DFT results

Within r²SCAN+rVV10, a surface O atom (bonded to 2 Hf, and to Hf of the adsorbate; level with the adsorbate-free surface's top heavy atom; one of 2 alike) beside intact adsorbed Hf(NMe2)4 on bare (001) surface of monoclinic HfO2 (coverage 0.95 per nm²) (remark: the surface is metastable, as it has a lower form; partly dissociated, with a bond stretched by over 18%; includes a rearrangement of the slab) is found to have a minimum bond distance r_min(O–Hf) of 1.99 angstrom, a maximum O–Hf bond length of 2.19 angstrom and a distance from surface O to the bonded Hf atom of the adsorbate of 2.17 angstrom.